{"compound": "monoclinic La₄Ag₃Au", "space_group": "Pm, #6", "method": "r2SCAN", "DOS at E_F [per eV per atom]": 0.65}
{"compound": "monoclinic La₂Ce₃AcN₆", "space_group": "C2/m, #12", "method": "HSE06", "computed bandgap [eV]": 0.00}